We ran r2SCAN meta-GGA on TiNi2Al (Fm-3m) (remark: doubtful: it includes the strain energy of another functional's geometry) and found that its formation energy is -0.6 eV per atom.